Calculated properties

With PBEsol, we obtain for a neutral missing Ge atom in Cu2GeSTe2 (space group Cm) (calculated in a cell of 30 atoms) a density of states within about 0.4 eV of the Fermi energy of 0.460 states/eV per atom.
Calculations on Ti3Ta2NbRu6 (space group P-3m1) with HISS yield a density of states within about 0.4 eV of the Fermi energy of 0.499 states/eV per atom.
Calculations on C on the N site in Ti4N (space group Cmmm) (1/6 substitution) with r2SCAN+D3(BJ) yield a density of states within about 0.4 eV of the Fermi energy of 0.780 states/eV per atom.
With LDA, we obtain for ordered Ta0.5Nb0.5P (space group Pm) a density of states within about 0.4 eV of the Fermi energy of 0.495 states/eV per atom.
With HSE06, we obtain for Y6ZnSe5 (space group C2/m) a density of states within about 0.4 eV of the Fermi energy of 0.290 states/eV per atom.
Calculations on a neutral missing Cr atom (site 2 of 2) in Mo5Cr3N8 (space group Pmm2) (calculated in a cell of 32 atoms) with r2SCAN yield a density of states within about 0.4 eV of the Fermi energy of 0.397 states/eV per atom, a spin polarisation near the Fermi level of 10.70 %, a net spin magnetization integrated over the cell of 7.625 μB and a maximum local spin moment of 2.017 μB.
Calculations on Ga on the Al site (site 2 of 2) in Ag3CuAl2 (space group P3m1) (1/8 substitution) with r2SCAN+SOC yield a density of states within about 0.4 eV of the Fermi energy of 0.275 states/eV per atom.
Calculations on Sr2AgGa (space group Amm2) with r2SCAN yield a density of states within about 0.4 eV of the Fermi energy of 0.746 states/eV per atom.
Calculations on In on the Pd site (11-fold site) in Pd5AuAs (space group P4/mmm) (1/20 substitution) with BEEF-vdW yield a density of states within about 0.4 eV of the Fermi energy of 0.472 states/eV per atom.
With r2SCAN, we obtain for Li on the Zn site in SrMg2Zn2Ge2 (space group R-3m) (1/8 substitution) (remark: doubtful) a density of states within about 0.4 eV of the Fermi energy of 0.201 states/eV per atom.
Calculations on beta-Cr2N with LDA yield a density of states within about 0.4 eV of the Fermi energy of 1.072 states/eV per atom.
Calculations on a neutral missing Pt atom (4-fold site) in Sr2RhPt3Si4 (space group P-4m2) (calculated in a cell of 30 atoms) with r2SCAN yield a density of states within about 0.4 eV of the Fermi energy of 0.455 states/eV per atom.